DFT results

r2SCAN predicts that Cr1 Ge4 V3 Zr4 (C2/m, monoclinic) (at a pressure of 5 GPa) has a volume of 16.2 Å³/atom. BEEF-vdW predicts that Ge2 Mg1 Pt1 Sr1 (I4̄m2, tetragonal) ((001) plane strained biaxially by +2.25%) has a volume of 21.9 Å³/atom. HISS+SOC gives Al2 As2 Ga1 In1 Sb2 (Pm, monoclinic) ((010) plane strained biaxially by -0.75%) a calculated smallest direct gap of 0.889 eV, an energy relative to the unstrained cell of 1.318 meV/atom and a mean in-plane stress, positive in tension of -1.052 GPa. MS-B86bl gives As2 Cu3 Mo1 (P4̄m2, tetragonal) a formation energy of 0.00 eV/atom. optB88-vdW predicts that PtCd (P4/nmm) has a volume of 17.9 Å³/atom. PBEsol gives Ir2 Sn2 Zn1 (P3̄m1, trigonal) (lattice parameters set to MgIr₂Sn₂ values) a density of states within about 0.2 eV of the Fermi level of 0.481 states/eV per atom. HISS predicts that Al3 As4 Ga2 In1 Sb2 (Cm, monoclinic) (ε_[100] = +1.5%, uniaxial) has a calculated band gap of 1.14 eV. PBEsol gives β-molybdenum monoboride (Cmcm, orthorhombic) ((001) plane strained biaxially by -0.8%) (remark: without LO-TO splitting) a highest zone-center phonon frequency of 693 cm-1. PET-OMat-S+D3(BJ) (machine-learned potential) predicts that BeO (P42/mnm) (-1.2% biaxial strain in the (100) plane) has an energy relative to the unstrained cell of 2.461 meV/atom and a mean in-plane stress, positive in tension of -4.646 GPa. r2SCAN predicts that ordered Ge₀.₅Si₀.₅O₂ (Cmmm, orthorhombic) (+3% [001]/[100] shear strain) has an energy relative to the unstrained cell of 5.592 meV/atom and a shear stress of 6.966 GPa. PBEsol gives Mg1 Ni4 Sc1 (F4̄3m, cubic) a lowest optical phonon at the zone centre (negative if imaginary) of 132.1 cm⁻¹, an electron-phonon coupling constant λ of 0.153 and an electrons' mean free path at 300 K of 9.360 nm. PBEsol predicts that HfRh2Pd (P4/mmm) has a density of states within about 0.2 eV of the Fermi level of 0.884 states/eV per atom, a mean Fermi velocity of 3.839 10⁵ m/s, a shear modulus (Hill average) of 116.8 GPa, a Young's modulus (Hill average) of 299.8 GPa, an elastic constant C11 of 344.8 GPa and an elastic constant C12 of 166.5 GPa.